DFT results

PBE gives L11 NiCu [R-3m] an atomic volume of 11.3 Å³/atom.
PBEsol predicts that TlCuO [Cmcm] (fixed CsCuO cell) (remark: doubtful) has an average of the 4 shortest interatomic distances from the Tl site of 2.971 Å.
PBE0@PBE predicts that Ga2AlP3 [I-4m2] (at a pressure of 2 GPa) has a calculated minimum direct band gap of 3.146 eV.
PBEsol gives a sheet of Sc2PCl2I (-3% biaxial strain in its plane) a strain energy Es of 12.30 meV per atom and a mean in-plane 2D stress (positive = tensile) of -2.763 N/m.